At the PET-OMat-S (machine-learned potential) level, a neutral N interstitial in Nb2SC MAX phase (space group P63/mmc) (32-atom cell, from the pure elements) shows an E_f of 2.08 eV. At the r2SCAN meta-GGA level, a (110)-oriented surface of TiRu2Pt2Al3 (space group P4mm) (film 8.7 angstroms in thickness) shows an E_vac − EF of 4.67 eV. At the r2SCAN meta-GGA level, Si at the Ga position (Si_Ga) (next to 4 Sb) in Ga3Al2As2Sb3 (space group I-4m2) (1/9 substitution) shows a calculated largest Eg near the Fermi energy of 0.492 eV and a calculated electronic gap between occupied and empty levels of 0.000 eV. At the r²SCAN+SOC level, In at the Mg position (In_Mg) in Mg4YPt2 (space group P42/mnm) (1/32 substitution) shows a D(E) averaged from about 0.4 eV below to about 0.4 eV above EF of 0.487 states/eV per atom.